First-principles data

compound; system; theory; remark; result
a-SiO2 (4.1 OH/nm²); "reaction EtSH → SEt* + H* (by S-H scission, opening one of the surface's Si-O bonds; EtSH = ethanethiol), 1.45 nm² cell, gas at 10 Pa"; transition-state theory on optB88-vdW//r2SCAN+rVV10; "r2SCAN+rVV10 missed its lab check on sticking probabilities; a lower path may exist; one patch of a glass that a learned potential made; the product can fall back, so it assumes a further step that takes 1 s; the slab has a lower form; with estimated vibrations"; "log10 of the net rate per site in s⁻¹, ignoring competing reactions (150 °C) -14.1; log10 of the net rate per site in s⁻¹, ignoring competing reactions (250 °C) -14.0; log10 of the net rate per site in s⁻¹, ignoring competing reactions (350 °C) -14.0; log10 of the net rate per site in s⁻¹, ignoring competing reactions (450 °C) -13.9"
OH- and NH-terminated β-Si3N4(0001) (6.0 OH/nm², 6.0 NH/nm²); "reaction O-H* + MoO2Cl2 → O-MoO2Cl* + HCl at a full inhibitor layer of bis(dimethylamino)dimethylsilane (bound by SiMe2(NMe2)2 + H* → SiC4H12N* + C2H7N; 2.0 per nm²), 1.50 nm² cell, gas at 10 Pa"; transition-state theory on optB88-vdW//r2SCAN+rVV10; "not checked against measurements; an unconfirmed saddle; the slab has a lower form; with estimated vibrations"; "log10 of the net rate per site in s⁻¹, ignoring competing reactions (250 °C) -11.3; log10 of the net rate per site in s⁻¹, ignoring competing reactions (400 °C) -9.1; log10 of the net rate per site in s⁻¹, ignoring competing reactions (550 °C) -7.7"